Computed values

wurtzite ZnO (P63mc, No. 186), complex of a fluorine dopant on an oxygen site and a sodium dopant on a zinc site (F_O–Na_Zn), charge 0, atom: Na with 3 O at 2.16 to 2.18 Å and 1 F at 2.19 Å, part of the defect
functional: PBEsol ΔSCF on r2SCAN geometries
remark: such values missed their lab check, which had only other elements
core-level Na 1s binding-energy shift (relative to Na on Zn's site at charge -1): 0.87 eV